Computed values

Compound; Case; Theory; Remark; Si local vibrational mode (LVM) frequency, lowest of three, host frozen [cm⁻¹]; Si local vibrational mode (LVM) frequency, middle of three, host frozen [cm⁻¹]; Highest of three vibrational eigenfrequencies with only the Si atom free to move [cm⁻¹]
interstitially dissolved Si in the subsurface region of NiAl(110) terminated by Al and Ni; 1.4 Si atoms/nm², lowest-energy site 2.15–4.3 Å below the surface; rev-vdW-DF2; metastable, as a structure with a displaced host atom lies over 1 eV lower; 304; 342; 492
Si adsorbed on Ir(100); silicon coverage of 1.7 nm⁻², most stable position; rev-vdW-DF2; the real surface reconstructs, unlike this one; 273; 274; 296
Si adsorbed on Ru(0001); silicon coverage of 1.7 nm⁻², most stable position; rev-vdW-DF2; -; 205; 207; 333
adatom of silicon on the RhAl(110) surface terminated by a mixed aluminum–rhodium layer; silicon coverage of 1.3 nm⁻², most stable position; rev-vdW-DF2; -; 136; 235; 318
Si adsorbed on Cu(111); silicon coverage of 2.0 nm⁻², most stable position; rev-vdW-DF2; -; 141; 147; 288